Computed values

Task: estimate the DFT (r2SCAN) result for Sr2Pd3Sn4Ge [#115].
Answer: number of electrons in occupied 4s states per Ge atom 1.5, germanium 4s band centre (filled states only, Fermi level at zero) -8.40 eV, number of electrons in occupied 4p states per Ge atom 2.8 and germanium 4p band centre (filled states only, Fermi level at zero) -3.62 eV

Task: estimate the r²SCAN+rVV10 result for C7H10N6O8 [#15].
Answer: number of electrons in occupied 2p states per N atom 3.8 and occupied N 2p band centre relative to the VBM -4.98 eV

Task: estimate the DFT (r2SCAN) result for Ba8PtAg2In [#10].
Answer: number of electrons in occupied 5p states per Ba atom 6.0, barium 5p band centre (filled states only, Fermi level at zero) -14.63 eV, number of electrons in occupied 5d states per Pt atom 9.5, platinum 5d band centre (filled states only, Fermi level at zero) -3.15 eV, number of electrons in occupied 4d states per Ag atom 9.9 and silver 4d band centre (filled states only, Fermi level at zero) -5.13 eV

Q: What does r²SCAN+rVV10 give for KGdMnS3 [#63]?
A: The number of electrons in occupied 3p states per K atom is 6.0, the occupied K 3p band centre relative to the VBM is -13.32 eV, the number of electrons in occupied 5d states per Gd atom is 1.9, the number of electrons in occupied 4f states per Gd atom is 7.1, the occupied Gd 4f band centre relative to the VBM is -4.35 eV and the number of electrons in occupied 3d states per Mn atom is 5.4.

Q: What does DFT (r2SCAN) give for Cs2Tl4O7 [#162]?
A: The number of electrons in occupied 5p states per Cs atom is 5.9, the occupied Cs 5p band centre relative to the VBM is -7.11 eV, the number of electrons in occupied 6s states per Tl atom is 0.8, the occupied Tl 6s band centre relative to the VBM is -4.86 eV, the number of electrons in occupied 6p states per Tl atom is 0.8 and the occupied Tl 6p band centre relative to the VBM is -2.52 eV.

Task: estimate the r²SCAN+rVV10 result for Rb2KCaCl5 [#71].
Answer: number of electrons in occupied 4p states per Rb atom 6.0, occupied Rb 4p band centre relative to the VBM -8.66 eV, number of electrons in occupied 3p states per K atom 6.0, occupied K 3p band centre relative to the VBM -12.24 eV, number of electrons in occupied 3p states per Cl atom 5.8 and occupied Cl 3p band centre relative to the VBM -0.99 eV

Q: What does DFT (r2SCAN) give for Y2IrAu3Ga4 [#115]?
A: The number of electrons in occupied 4s states per Ga atom is 1.2, the gallium 4s band centre (filled states only, Fermi level at zero) is -7.06 eV, the number of electrons in occupied 4p states per Ga atom is 2.4 and the gallium 4p band centre (filled states only, Fermi level at zero) is -3.57 eV.

Q: What does DFT (r2SCAN) give for triclinic Rb2Cr2O7 [P-1]?
A: The number of electrons in occupied 4p states per Rb atom is 6.0, the occupied Rb 4p band centre relative to the VBM is -7.90 eV, the number of electrons in occupied 3d states per Cr atom is 3.9, the occupied Cr 3d band centre relative to the VBM is -3.36 eV, the number of electrons in occupied 2p states per O atom is 4.7 and the occupied O 2p band centre relative to the VBM is -1.87 eV.

Q: What does r²SCAN+rVV10 give for C36H30Ge2O2 [#2]?
A: The number of electrons in occupied 2p states per C atom is 2.9, the occupied C 2p band centre relative to the VBM is -4.35 eV, the number of electrons in occupied 2p states per O atom is 4.4 and the occupied O 2p band centre relative to the VBM is -3.28 eV.

Q: What does DFT (r2SCAN) give for UFe3B2 [#191]?
A: The number of electrons in occupied 6d states per U atom is 3.0, the uranium 6d band centre (filled states only, Fermi level at zero) is -3.52 eV, the number of electrons in occupied 5f states per U atom is 2.9, the uranium 5f band centre (filled states only, Fermi level at zero) is -1.22 eV, the number of electrons in occupied 3d states per Fe atom is 6.8 and the iron 3d band centre (filled states only, Fermi level at zero) is -2.42 eV.

Q: What does DFT (r2SCAN) give for YbTcRhSi2 [#119]?
A: The number of electrons in occupied 4d states per Rh atom is 8.4, the rhodium 4d band centre (filled states only, Fermi level at zero) is -3.01 eV, the number of electrons in occupied 3p states per Si atom is 2.7 and the silicon 3p band centre (filled states only, Fermi level at zero) is -3.51 eV.

Q: What does r²SCAN+rVV10 give for C12H14Cr2N2O7 [#4]?
A: The number of electrons in occupied 2p states per C atom is 2.9, the occupied C 2p band centre relative to the VBM is -4.70 eV, the number of electrons in occupied 2p states per O atom is 4.7 and the occupied O 2p band centre relative to the VBM is -1.78 eV.